DFT results

formula, symmetry, case, theory, remark, electron effective mass [m_e]
LuScCF2, C2/m, -, r²SCAN, -, 0.63
In3Y3Se5S, Cm, -, PBEsol, doubtful, 0.40
rubidium silver bismuth chloride, I4/m, -, r²SCAN, -, 0.51
SnPb2MgSe4, C2/m, -, TM, -, 0.22
Pb5SnSe6, Amm2, "sheet, 1 layer", rev-vdW-DF2, doubtful, 0.12
Pb4AsI5, C2/m, -, HISS+SOC, -, 0.13
ScSr2O3Cl, P4/nmm, -, BEEF-vdW, -, 0.53
Zn2Be2MgS5, R3m, -, SCAN+rVV10, doubtful, 0.43
GaInSSe2, R3m, -, PBEsol+D3(BJ), -, 0.10
Cu2SiSeTe2, Cmc21, -, TASK, -, 0.51
AlSiO3, P-31m, -, rSCAN, doubtful, 2.39
V2CdCl6, C2/m, "sheet, 2 layers", HSE06, not the ground state, 0.59
Mo2W3S5Se5, Cm, "atomically thin sheet, 1-layer", rVV10, -, 0.46
ordered Cs0.2Rb0.8I, R-3m, -, SG4, -, 0.35
Ca2SCl2, R-3m, -, r²SCAN+D3(BJ), -, 0.80
AuCuCs2I6, I4/mmm, -, r²SCAN+D4, -, 0.63
Ag3CuBa2O4, C2/m, -, PBEsol+D3(BJ), -, 1.11
SrMg5Se2S4, C2, -, PBEsol, doubtful, 0.42
TiZrHf2Se8, C2/m, -, HLE17, doubtful, 0.68
CaZnSe2, Cmmm, -, MGGAC, -, 0.27
AgYOSe, R-3m, -, HSE06, -, 0.34
CdMgSeTe, Cc, -, optB86b-vdW, -, 0.13
aurous iodide, C2/m, -, MS0, -, 0.35
Li2SiSe3, Cmc2_1, -, PBEsol, -, 0.53
FeYF6, C2/m, -, PBEsol, doubtful, 5.62
GaIn3TeSe3, Pm, "atomically thin sheet, 1-layer", HSE06+D3(BJ), -, 0.18
Ga3AlIn4S6Se2, -, atomically thin sheet, PBEsol+D3, -, 0.23
Zn2CdMgS4, I-42m, -, PBEsol, -, 0.18
ordered PbS0.5Se0.5, Fmmm, -, HSE06, doubtful, 0.16
Sb4In2SeS7Cl2, P1, -, PBEsol, -, 0.23
Sb4O2S2TeSe, Cm, -, MS-B86bl, -, 0.26
Mg2BaP2O8, P-3, -, BEEF-vdW, -, 0.55